Calculated properties

H atom moving along O-Si⁴⁺-O around site no. 20 (Si-O-Si bridges of 144° and 132°) at the interface between Si(001) and SiO₂ in structural model A under a strain of +1.0% by PET-MAD (a learned potential) → formation energy relative to the atom in crystalline Si -0.21 eV
(101̄3) grain boundary in Ru with interstitial O at site 1 by DFT-r2SCAN → segregation energy per defect -1.30 eV, excess volume 0.447 Å
P_Si point defect with 1 Ti, 2 Ge and 2 Si neighbours in amorphous Ti₀.₅₀(Si,Ge)0.50 at its contact with the Si₀.₅Ge₀.₅ substrate (site 2 of sample 15) by r2SCAN (VASP, unrelaxed, k points: 2) → segregation energy from the bulk -0.52 eV, shift of the electron barrier -0.225 eV
a-Mo₀.₃₃Si₀.₆₇/Si interface model 3 with Sn_Si in plane 5 (site 1, 4 Si in the first shell) by r2SCAN (VASP, relaxed) → segregation energy from the bulk 0.07 eV, shift of the electron barrier -0.021 eV, volume added by the dopant 7.35 Å³
Mo Σ3(112) with substitutional S at one expanded GB site in a cell of 2 times the boundary area by PET-MAD (a learned potential, grain ang: 18, relaxed ang: 12) → segregation energy per defect -0.85 eV, excess volume 0.539 Å
chemisorbed O on 1 ML Pd/Rh(111) by r2SCAN (our DFT code, four layers) → O adsorption energy at 1/4 ML -1.13 eV, change in work function at 1/4 ML 0.84 eV
oxygen adsorbed on a single atomic layer of iridium on palladium (111) subjected to -4% strain by the mean of r2SCAN and BEEF-vdW → O adsorption energy at 1/4 ML -1.96 eV, change in work function at 1/4 ML 0.26 eV, energy of swapping the top two layers under oxygen 0.21 eV/atom
Ir Σ9(221) GB with Cl segregated to both the expanded and the compressed substitutional site by DFT-r2SCAN → segregation energy per defect -3.13 eV, excess volume 2.11 Å
oxygen on two atomic layers of cobalt supported on the (111) face of copper by BEEF-vdW (Quantum ESPRESSO, free layers: 2, k points: 12, layers: 4) → O adsorption energy at 1/4 ML -2.57 eV
phosphorus incorporated in the film on the silicon site surrounded by 4 cobalt and 2 silicon atoms (site 2) in sample 1 of silicon contacted with amorphous Co₀.₅₀Si₀.₅₀ by r2SCAN (VASP, unrelaxed, k points: 2, spin: False) → segregation energy from the bulk -0.12 eV, shift of the electron barrier -0.04 eV
a-Co₀.₅₀Si₀.₅₀/Si interface model 3 with Ga_Si in plane 3 (site 4, 4 Si in the first shell) by a tunnelling model on HSE06 + spin-orbit coupling → log10 of the contact resistivity in Ω cm² -9.28
Mo Σ13(510) GB with interstitial C at site 1 and substitutional C at the small-volume site by PET-MAD (a learned potential) → segregation energy per defect -1.33 eV, boundary energy 0 J/m², excess volume 0.727 Å